DFT results

Compound, Symmetry, Theory, Computed band-gap energy [eV]
SnHfO4, Cmmm, GW (G0W0@PBE), 3.93